Computed values

Crystal; Case; Method; Remark; Copper-63 quadrupolar coupling constant [MHz]; Quadrupole asymmetry parameter
α-quartz SiO2; Cu-for-Si substitution, charge -2, spin 1/2, about C2 symmetry, nucleus: Cu with 4 O at 1.87 to 1.93 Å, part of the defect and with the most spin; HSE; not checked against measurements; 129; 0.36